Task: estimate the r²SCAN result for CaMgS2 (R-3m).
Answer: nearest neighbours (Mg–S) 2.65 Å and nearest neighbours (Ca–S) 2.80 Å

Task: estimate the r²SCAN result for Sr3LuIrO6 (R-3c).
Answer: nearest neighbours (Ir–O) 2.09 Å, nearest neighbours (Lu–O) 2.23 Å and nearest neighbours (Sr–O) 2.50 Å

Task: estimate the r²SCAN result for TaWO6 (Fm-3m).
Answer: nearest neighbours (W–O) 1.90 Å and nearest neighbours (Ta–O) 1.96 Å

Task: estimate the r²SCAN result for SrSnSe2F (P4/nmm).
Answer: nearest neighbours (Sr–F) 2.47 Å and nearest neighbours (Sn–Se) 2.53 Å

Q: What does r²SCAN give for LaAg4Zn (F-43m)?
A: The nearest neighbours (Ag–Ag) is 2.77 Å, the nearest neighbours (Ag–Zn) is 3.27 Å and the nearest neighbours (La–Ag) is 3.27 Å.

Task: estimate the r²SCAN+U result for Ba2CuMgNi2F14 (P-1).
Answer: nearest neighbours (Ni–F) 1.75 Å, nearest neighbours (Cu–F) 1.89 Å, nearest neighbours (Mg–F) 2.03 Å and nearest neighbours (Ba–F) 2.60 Å

Task: estimate the r²SCAN+rVV10 result for K2NpGeTe4 (P2/m).
Answer: nearest neighbours (Ge–Te) 3.02 Å, nearest neighbours (Np–Te) 3.02 Å and nearest neighbours (K–Te) 3.48 Å

Q: What does r²SCAN give for Sc3Au9Zn2 (Immm)?
A: The nearest neighbours (Au–Zn) is 2.67 Å and the nearest neighbours (Sc–Au) is 2.77 Å.